| Compound | Space group | Theory | Hole effective mass including the polaron correction [m_0] |
|---|---|---|---|
| GaAlP2 | I-42d | r²SCAN | 0.54 |
| monoclinic Li2HfO3 (lithium metahafnate) | C2/c | r²SCAN | 7.9 |